First-principles data

With DFT (r2SCAN), we obtain for Y5As4Se (space group Immm, #71) a permittivity at 633 nm (ε1) of 9.6 and a permittivity at 633 nm (ε2) of 5.8.
Calculations on Co4Pt5 (space group I4/mmm, #139) with DFT (r2SCAN) yield a permittivity at 633 nm (ε1) of -18 and a permittivity at 633 nm (ε2) of 27.
Calculations on BaMg3Al2 (space group C2/m, #12) with DFT (r2SCAN) yield a permittivity at 633 nm (ε1) of -3.4 and a permittivity at 633 nm (ε2) of 23.
With DFT (r2SCAN), we obtain for Y3PtIn3Ge2 (space group P-62m, #189) a permittivity at 633 nm (ε1) of 9.3 and a permittivity at 633 nm (ε2) of 21.